Simulation summary

Crystal; Space group; Case; Theory; Remark; Result
MgZnO2 in space group Pmc2₁ doped to 2.6×10²¹ cm⁻³ with Si on the Mg sublattice (12.5% of sites); -; ordered alloy, periodic array of neutral dopants, at the undoped r2SCAN lattice, no spin-orbit coupling; LAK on r2SCAN geometries; the same calculation in HSE06 missed its lab check; "calculated ΔE_g (undoped host, same electron density, jellium background) -0.077 eV; absorption-edge blueshift for the pristine host with as many added electrons and a uniform compensating background 2.154 eV; optical effective mass of the undoped host with the same number of electrons added in a jellium background 0.729 m₀; unscreened Drude plasma energy with the dopants replaced by jellium at the same free-electron density 3.17 eV"
3C-SiC; F-43m; Cu on Si's site, net spin 2 μB at charge -1 and 1 μB at charge -2; DD-r2SCAN + one-dimensional multiphonon theory with HSE06 coupling; "the spin is unsure; from an extrapolated curve; such values missed their lab check badly, and real capture can be far faster"; direct nonradiative multiphonon electron capture cross section at T = 300 K, initial charge state -1 9.3e-17 cm²
La-doped t-HfO2 (P42/nmc) with 6.25% cation substitution, 1.56% charge-compensating and 3.12% uncompensated O vacancies per O site; -; stress-free, one quasi-random Hf30La2O61 cell; HSE06 on r2SCAN+rVV10 geometries; "not checked against measurements; the tetragonal cell is distorted, and is tetragonal only on average"; calculated electronic band gap (counting any defect levels) 1.79 eV
Cl replacing Al at the coincidence-site interface joining the (110) face of NiAl to a graphene bilayer; -; most stable site, one solute atom per 1.04 nm², matched at 9:20 surface cells, rotated by 30°, graphene strained by 0.8% and -1.2%; r2SCAN+rVV10; an idealized interface, with no sites tried inside the graphene; "minimum Cl-Al distance from the solute 2.30 Å; minimum Cl-Ni distance from the solute 2.35 Å; minimum Cl-C distance from the solute 3.08 Å; net Bader charge of the Cl solute -0.74 e; Voronoi cell volume of the Cl solute 19.6 Å^3"
Sn-doped t-ZrO2 (P42/nmc, 6.25% Sn on cation sites); -; clamped to the polar phase's (111) plane at 0% biaxial strain, in its own lowest orientation, one quasi-random Zr30Sn2O64 cell; DFT (PBEsol); not checked against measurements; "shortest cell edge in the pseudocubic setting 5.068 Å; length of the middle pseudocubic axis 5.072 Å; largest pseudocubic lattice parameter 5.205 Å"
glassy La2Si2O7; -; reaction La-O + CH3OH → La-OCH3 + H-O of one molecule with one La-O bond, at one 2.64 Å bond picked as typical, with the attacked La bonded to 8 O, and the leaving O to 1 Si and 3 La at angles of 94°, 98° and 113° to the bond; transition-state theory on r2SCAN+rVV10; "not checked against measurements; a learned potential made the glass; other bonds change too; may be several orders of magnitude too high; the search is unsure in glasses with a metal; no tunnelling or back reaction"; "intrinsic rate constant at 25 °C with the molecule in place at the bond (log10 of the value in s⁻¹) -5.9; log10 of the reaction rate per bond in s⁻¹ at 25 °C, in equilibrium with the gas at 1 bar -29.1"
amorphous indium gallium zinc oxide with an atomic ratio of In:Ga:Zn = 3:2:1; -; "O atom (bonded to 2 In and 1 Ga; 3.62 Å from the defect) at an O vacancy (charge 0; the missing O was bonded to 3 In; nearest metals In at 1.9 Å, In at 1.9 Å, In at 2.5 Å, In at 3.0 Å and Ga at 3.4 Å)"; r2SCAN meta-GGA; "such values missed their lab check; a learned potential made the glass"; "¹⁷O quadrupolar coupling constant C_Q 5.49 MHz; η (EFG) 0.88"
Ni(CH2CHCH2)2(ads) → Ni(CH2CHCH2)(CH2CCH2)(ads) + H(ads) on Ni-terminated δ-Ni2Si(100) (axes b < a < c); -; -; harmonic transition-state theory on RPBE//rev-vdW-DF2; -; "log10 of the forward rate constant in s⁻¹ at 200 °C 2.2; log10 of the forward rate constant in s⁻¹ at 300 °C 4.1; log10 of the forward rate constant in s⁻¹ at 400 °C 5.4"
ruthenium; #194; defect pair of titanium and off-center chlorine, each replacing one ruthenium atom,, 96-site supercell, 2.29 Å apart, on lattice sites 2.71 Å apart, sharing 4 host neighbours, Cl beside 6 Ru; r2SCAN meta-GGA; -; "excess relaxation volume of the pair over the two separated defects combined -0.6 Å^3; greatest distance moved by a host atom 0.10 Å; net Bader charge of titanium 1.41 e; nearest Ti–Ru separation 2.59 Å; Ti off-site displacement 0.17 Å; net Bader charge of chlorine -0.59 e"
SnS-type PbSnSSe monolayer with Sn and S on top and Pb and Se on the bottom; -; in a form with the polar displacement turned along the zigzag axis, on the polar form's lattice; r2SCAN+rVV10; not checked against measurements; energy measured from that of the polar phase 63.63 meV per 4-atom cell
Zr-substituted InP (F-43m, 3.12% Zr occupancy on the In site, 6.1×10²⁰ cm⁻³); -; periodic array of neutral dopants, at the undoped r2SCAN+rVV10 lattice, site symmetry -42m; r2SCAN meta-GGA; "not checked against measurements; another form is close in energy, and other methods may prefer it"; calculated band gap change due to dopant-induced lattice strain alone -0.013 eV
tungsten mononitride; #221; Y at an interstitial site (Y_i); optB86b-vdW on r2SCAN geometries; not checked against measurements; Y defect formation energy (reference: elemental bulk Y) 0.06 eV
reaction Ir(C2H4)(Cp)* → Ir(C2H4)* + (Cp)* on Ir(100); -; -; RPBE//rev-vdW-DF2; an adsorbate's ring lies on the surface, and has nearly left its metal; forward activation barrier from the adsorbed reactant 0.55 eV
adsorbate-free Al(111); -; "band of the rock of CH3 bonded to Si (mixed with the antisymmetric Si-C stretch of CH3 bonded to Si; the 2nd highest in wavenumber of 3 such; 2 modes per cell) at the reacting site after the step SiMe3(NMe2) → SiMe3* + NMe2*, 1.1 nm² cell"; r2SCAN+rVV10; the product may have lower forms; band composition (share of the assigned motion) 57 %
O diffusion along the coincidence interface of Cu(111) with N-terminated WC-type TaN(0001); -; matched at 4:3 surface cells, rotated by 30°, TaN strained by -0.6% and -0.6%; r2SCAN meta-GGA; "this method missed its lab check; an idealized interface"; "activation energy for diffusion along [-101] (including any defect formation energy) 0.77 eV; activation energy for diffusion along [1-21] (including any defect formation energy) 0.77 eV; minimum activation energy over directions, referenced to bulk diffusion 0.18 eV; ΔQ + E_seg for the direction of lowest activation energy, with ΔQ = Q_gb − Q_bulk -0.03 eV"
NH2/NH-terminated β-Si3N4(0001) with 6.0 NH2 nm⁻² and 6.0 NH nm⁻²; -; "N atom (in C8H21N3Ta; bonded to C and Ta) of the adsorbed product of the step N-Ta(NtBu)(NEt2)2* + NH3 → N-Ta(NtBu)(NH2)(NEt2)* + HNEt2 (earlier: Ta(NtBu)(NEt2)3 binds at N-H and loses NEt2 as HNEt2), coverage 0.67 per nm²"; r2SCAN+rVV10; the product may have lower forms; "bond distance R(N–C) 1.44 Å; bond distance R(N–Ta) 1.79 Å; height along the surface normal, measured from the adsorbate-free slab's topmost heavy atom 2.6 Å"